Simulation summary

ordered Hg0.75Zn0.25Se0.25S0.25Te0.5 (space group Amm2) by DFT (LDA) → volume 28.4 Å³/atom
ordered Ga0.75Al0.25P (space group P-4m2) by PET-OMat-S (machine-learned potential) → volume 20.9 Å³/atom
YK2O6I (space group Fm-3m), biaxially strained by +2% in the (001) plane by DFT-r2SCAN → lowest optical phonon at the zone centre (negative if imaginary) 106.5 cm⁻¹
ordered GaP0.25As0.5Sb0.25 (space group I-42m), in the Al4PAs2Sb lattice by HISS+SOC → calculated smallest direct gap 1.421 eV
cadmoselite (CdSe), under biaxial strain of +2% in the (10-10) plane, other dimensions fixed by PET-OMat-S (machine-learned potential) → energy relative to the unstrained cell 7.104 meV/atom, mean in-plane stress, positive in tension 1.802 GPa
AlHg2KS4 (space group I222) by DFT-r2SCAN → volume 26.1 Å³/atom
NbO (space group Pm-3m), biaxially strained by +1% in the (110) plane by DFT-r2SCAN → density 7.136 g/cm³, mean distance to the nearest neighbour 2.112 Å, shortest distance from O to its first shell of neighbours 2.112 Å, longest distance from O to its first shell of neighbours 2.130 Å, strain normal to the (110) plane -0.701 %; vs expt.: unstrained NbO (cubic, Pm-3m): density = 7.3 g/cm³ (theoretical density)
PtBaSe (space group P63/mmc) by DFT (LDA) (remark: doubtful: it includes the strain energy of another functional's geometry) → formation energy -1.15 eV/atom
Ni2ZrSi2 (space group I4/mmm), pressure: 7.5 GPa by PET-OMAD-S (machine-learned potential) → bulk modulus 200 GPa
MoZnO4 (space group I41/a) by DD-RSH-CAM → calculated band gap 4.13 eV; vs expt.: MoZnO4 (wolframite, P2/c): band gap = 3.22 eV
isokite (MgCaPO4F) by DFT-HSE06 → calculated smallest direct gap 7.691 eV
NbRh2Zn (space group I4/mmm) by DFT-PBEsol → formation energy -0.53 eV/atom
VCs2OF5 (space group I4mm) by MACE-MPA-0 (machine-learned potential) → volume 22.9 Å³/atom
Zn4VPN6 (space group Cm) by DFT-HSE06 (remark: without LO-TO splitting) → highest zone-center phonon frequency 947 cm-1
KLiZrF6 (space group P312) by DFT-PBEsol (remark: doubtful) → hole mass (harmonic mean over directions) 7.491 m_e
MnScLiNaSe4 (space group P2/m) by DFT-r2SCAN → volume 21.3 Å³/atom
Pd3In (space group Pm-3m), +1.6% uniaxial strain along [110], other dimensions held by DFT-PBEsol → calculated band gap 0.00 eV
Al2Fe2La2C (space group C2/m) by DFT-r2SCAN → formation energy -0.19 eV/atom
Al3InSc2N6 (space group Pm) by DFT-r2SCAN → volume 10.0 Å³/atom
PtFrF6 (space group R-3m) by DFT-HSE06 (remark: doubtful: the cell isn't fully relaxed) → formation energy -1.72 eV/atom
MoSnSSe3 (space group P3m1) by rVV10 → bulk modulus 43 GPa
SnAlNb4C2 (space group P-6m2) by DFT-PBEsol → lowest optical phonon at the zone centre (negative if imaginary) 78.31 cm⁻¹, resistivity from phonons at 300 K (in the basal plane) 16.04 μΩ cm, resistivity from phonons at 300 K (along c) 98.50 μΩ cm, electron-phonon coupling constant λ 0.501, electrons' mean free path at 300 K 6.342 nm
TaTi2Ge3 (space group Pmmm) by r2SCAN-L → formation energy -0.19 eV/atom
ZnHgTeSe (space group Cm) by DFT-HSE06 → volume 28.9 Å³/atom